Within LC-ωPBE-D3(BJ)/SMD//B3LYP-D4, HF-mediated Ga–As bond scission in the GaAs model cluster Ga(OH)2(H2O)-AsH2 in water (6 further explicit waters, etchant at 1 mol/L, a path on which the metal first binds the new group) (remark: this method missed its lab check; the metal has fewer neighbors than in many solids, so may react far more easily than its film; the metal may hold too few waters; ωB97M-V's barriers on metals are below measured ones) is found to have a Gibbs energy of activation at 25 °C taken as the largest increase from the reactants or any preceding minimum of 58.3 kJ mol⁻¹ and a log10 of the Eyring rate constant per bond (s⁻¹) at 25 °C and 1 M etchant of 2.6.
Within DLPNO-CCSD(T)/CBS//B3LYP-D4 plus ωB97M-V/SMD solvation, the aqueous cleavage of the Si-Si bond of Si(SiH3)2F-SiH3 (a cluster model of silicon) by acid hydrolysis with H3O⁺ (3 further explicit waters, etchant at 1 mol/L, an alternative to the lowest path found, direct path with no adduct) (remark: this method missed its lab check; probably too high, as the hydronium must stay beside the bond) is found to have a Gibbs energy of activation at 25 °C taken as the largest increase from the reactants or any preceding minimum of 182.5 kJ mol⁻¹.
the NH3-assisted oxidation by H2O2 in water of the Si-Ge bond in a SiH(OH)2-GeH3 cluster representing SiGe (3 further explicit waters, etchant at 1 mol/L, its parts already together, multistep oxidation) was studied in LC-ωPBE-D3(BJ)/SMD//B3LYP-D4 (remark: this method missed its lab check; ωB97M-V's barriers for Ge and SiGe are far above those from measured etch rates), where its Gibbs energy of activation at 25 °C taken as the largest increase from the reactants or any preceding minimum equals 75.0 kJ mol⁻¹ and its log10 of the reaction rate per bond in 1/s from the Eyring equation at 25 °C with the preassociated etchant complex at 1 M equals -0.3.
Within PBE0-D3(BJ)/SMD//B3LYP-D4, NH3-assisted aqueous H2O2 oxidation of Si-H in the Si(SiH3)2(OH)-H model cluster of silicon (3 further explicit waters, etchant at 1 mol/L, its parts already together, an alternative to the lowest path found, one-step oxidation) (remark: this method missed its lab check) is found to have a Gibbs energy of activation at 25 °C taken as the largest increase from the reactants or any preceding minimum of 84.5 kJ mol⁻¹.
Within r2SCAN-D4/SMD//B3LYP-D4, silicon oxidation by aqueous H2O2 in the cluster approximation (Si-Si bond of Si(SiH3)F2-SiH3) (6 further explicit waters, etchant at 1 mol/L, multistep oxidation) (remark: this method missed its lab check) is found to have a Gibbs energy of activation at 25 °C taken as the largest increase from the reactants or any preceding minimum of 24.8 kJ mol⁻¹ and a log10 of the Eyring rate constant per bond (s⁻¹) at 25 °C and 1 M etchant of 8.4.
the wet-etch reaction in which aqueous HF2⁻ breaks the Si-Si bond of silicon modeled as a Si(OH)3-SiH2F cluster (3 further explicit waters, etchant at 1 mol/L, associative path) was studied in r2SCAN-D4/SMD//B3LYP-D4 (remark: this method missed its lab check), where its Gibbs energy of activation at 25 °C taken as the largest increase from the reactants or any preceding minimum equals 53.9 kJ mol⁻¹ and its log10 of the Eyring rate constant per bond (s⁻¹) at 25 °C and 1 M etchant equals 3.4.
the cleavage of the Si-N bond in Si(NH2)2(OH)-NH2 (Si3N4 cluster model) by aqueous F⁻ in the presence of NH4⁺ (3 further explicit waters, etchant at 1 mol/L, its parts already together, associative path) was studied in LC-ωPBE-D3(BJ)/SMD//B3LYP-D4 (remark: this method missed its lab check; ωB97M-V's Si-N barriers are far below those from measured etch rates), where its Gibbs energy of activation at 25 °C taken as the largest increase from the reactants or any preceding minimum equals 34.1 kJ mol⁻¹ and its log10 of the reaction rate per bond in 1/s from the Eyring equation at 25 °C with the preassociated etchant complex at 1 M equals 6.8.
the wet-etch step in which aqueous HF2⁻ breaks the Si-O bond of the SiO2 cluster model Si(OH)3-OSi(OSiH3)3 (3 further explicit waters, etchant at 1 mol/L, an alternative to the lowest path found, associative path) was studied in PBE0-D3(BJ)/SMD//B3LYP-D4 (remark: this method missed its lab check), where its Gibbs energy of activation at 25 °C taken as the largest increase from the reactants or any preceding minimum equals 52.6 kJ mol⁻¹.